Calculated properties

Within r²SCAN on r²SCAN+rVV10 geometries, a surface Ir atom (bonded to 9 Ir, and to C of the adsorbate; 1.1 Å below the adsorbate-free surface's top heavy atom) beside reacted CF2 (split into CF (on Ir and O) and F (on Ir)) on (2×2)-O_fcc/Ir(111) at θ_O = 0.25 (at a coverage of 0.98/nm²) (remark: other products may be lower) is found to have an initial-state Bader charge of Ir (no core hole) of 0.09 e and an atoms-in-molecules (AIM) charge on Ir with the core vacancy present and its charge counted of -0.08 e.